Simulation summary

trigonal Te, (0001) face, t$_{film}$ = 10.0 Å / DFT-r2SCAN (remark: doubtful: it includes the strain energy of another functional's geometry) / surface energy σ: 0.38 J/m²
GaSe (P6$_3$/mmc), (10$\bar{1}$0) face, t$_{film}$ = 13.3 Å / DFT-PBE / surface energy σ: 0.29 J/m²
Cu$_5$In$_3$O$_4$ (P2), (100) face, t$_{film}$ = 9.0 Å / PW91 (remark: doubtful: it includes the strain energy of another functional's geometry) / surface energy σ: 0.29 J/m²
Tl2CdGeTe4 (I-42m), (100) surface, 12.5 Å film / DFT-PBEsol / surface energy σ: 0.19 J/m²
epsilon-SnCu$_3$ (Pmmn), (100) face, t$_{film}$ = 4.3 Å / PET-MAD-S 1.6 (machine-learned potential) / surface energy σ: 1.05 J/m²
TiAl2N3 (Pmmn), (010) surface, 4.1 Å film / PET-OMAD-S (machine-learned potential) / surface energy σ: 1.49 J/m²
ZrNF (F$\bar{4}$3m), (110) face, t$_{film}$ = 9.1 Å / AM05 / surface energy σ: 1.02 J/m²
NiFe (C2/m), (001) surface, 17.0 Å film / DFT-r2SCAN (remark: doubtful: it includes the strain energy of another functional's geometry) / surface energy σ: 2.47 J/m²
BaCsI$_3$ (Pnma), (001) face, t$_{film}$ = 10.1 Å / DFT-r2SCAN / surface energy σ: 0.15 J/m²
C54 TiSi$_2$, (001) face, t$_{film}$ = 4.3 Å / DFT-PBE / surface energy σ: 1.80 J/m²
Al$_4$Pt (I4/m), (110) face, t$_{film}$ = 13.1 Å / DFT-PBE (remark: doubtful: it includes the strain energy of another functional's geometry) / surface energy σ: 0.63 J/m²
HfTiO4 (Pc), (010) surface, 15.0 Å film / vdW-DF-cx (remark: doubtful: it includes the strain energy of another functional's geometry) / surface energy σ: 1.74 J/m²
hexagonal GaP, (10$\bar{1}$0) face, t$_{film}$ = 10.1 Å / DFT-PBE / surface energy σ: 0.64 J/m²; vs experiment: GaP (F-43m): surface energy 0.94 J/m² ((110) face, fracture energy, fracture experiments)
Zn$_2$BeS$_3$ (P3m1), (11$\bar{2}$0) face, t$_{film}$ = 5.5 Å / DFT (LDA) (remark: doubtful: it includes the strain energy of another functional's geometry) / surface energy σ: 0.69 J/m²
GaAl3As4 (P-3m1), (11-20) surface, 3.7 Å film / DFT-PBEsol / surface energy σ: 0.36 J/m²
Sn$_2$Ni$_3$Sb$_2$ (C2/m), (001) face, t$_{film}$ = 10.2 Å / DFT-PBE (remark: doubtful: it includes the strain energy of another functional's geometry) / surface energy σ: 0.58 J/m²
AlFeF$_5$ (Immm), (100) face, t$_{film}$ = 7.2 Å / DFT-PBEsol / surface energy σ: 0.63 J/m²
FeCoB2 (Pmc21), (010) surface, 3.9 Å film / DFT-PBEsol (remark: doubtful: it includes the strain energy of another functional's geometry) / surface energy σ: 3.59 J/m²
MoCrSi2 (P21), (001) surface, 14.1 Å film / PET-OMat-S (machine-learned potential) / surface energy σ: 2.13 J/m²
SnCu$_2$Ag (P$\bar{6}$m2), (11$\bar{2}$0) face, t$_{film}$ = 8.1 Å / DFT-r2SCAN (remark: doubtful: the cells may differ in a second way, such as a distortion that only some of them made, so their differences needn't come from the stated change) / surface energy σ: 0.86 J/m²
Ag, (111) face, t$_{film}$ = 7.2 Å / DFT (LDA) (remark: doubtful: it includes the strain energy of another functional's geometry) / surface energy σ: 1.19 J/m²; vs experiment: Ag (Fm-3m): mean surface energy 1.14 J/m² (crystal-vapor)
ordered PbTe₀.₂₅S₀.₂₅Se₀.₅(100) (#139), 15.4 Å thick / r²SCAN+rVV10 (remark: doubtful: it includes the strain energy of another functional's geometry) / surface energy σ: 0.36 J/m²
B1 InN, (110) face, t$_{film}$ = 6.6 Å / PBE+D3 (remark: doubtful: it includes the strain energy of another functional's geometry) / surface energy σ: 1.78 J/m²
WC-type NbN, (11$\bar{2}$0) face, t$_{film}$ = 7.3 Å / DFT-PBEsol / surface energy σ: 3.21 J/m²
InCa$_2$N (Cmcm), (001) face, t$_{film}$ = 7.5 Å / DFT-r2SCAN / surface energy σ: 0.71 J/m²
Zn$_3$CdMg$_2$O$_6$ (P31m), (10$\bar{1}$0) face, t$_{film}$ = 14.9 Å / PET-OMat-S (machine-learned potential) / surface energy σ: 1.06 J/m²
Sc5N4P (I4/m), (001) surface, 9.5 Å film / MACE-MPA-0 (machine-learned potential) / surface energy σ: 0.92 J/m²
TiCrP (P-62m), (10-10) surface, 5.5 Å film / DFT-PBEsol (remark: doubtful) / surface energy σ: 2.83 J/m²
Al$_3$Pt$_2$ (P$\bar{3}$m1), (0001) face, t$_{film}$ = 10.5 Å / optB86b-vdW (remark: doubtful: it includes the strain energy of another functional's geometry) / surface energy σ: 1.66 J/m²
Cu$_5$Mn (P2/m), (001) face, t$_{film}$ = 6.3 Å / DFT-PBE / surface energy σ: 1.26 J/m²
V3B2 (P4/mbm), (100) surface, 11.5 Å film / PET-OMAD-S (machine-learned potential) / surface energy σ: 3.96 J/m²
FeNi$_3$ (I4/mmm), (100) face, t$_{film}$ = 5.3 Å / PET-OMat-S (machine-learned potential) / surface energy σ: 2.47 J/m²